Computed values

- amorphous In-Ga-Zn oxide (In:Ga:Zn = 5:1:6), In atom (neighbours O at 2.08, 2.13, 2.17 and 2.27 Å; H at 2.00 Å; nearest metal Zn at 3.01 Å; 2.0 Å from the defect) at an O vacancy holding one H (charge 0; as H on metal; the missing O was bonded to 2 In and 2 Zn; nearest metals In at 1.7 Å, In at 2.1 Å, Zn at 2.5 Å, Zn at 2.7 Å and Zn at 2.9 Å): r2SCAN (remark: a learned potential made the glass; it may ionize in a larger cell; this form is never the stable one in HSE06) site-projected s spin magnetisation (PAW sphere) 0.013 electrons, on-site p spin magnetisation within the PAW radius 0.019 electrons, atomic d spin population ρd within the PAW radius 0.009 electrons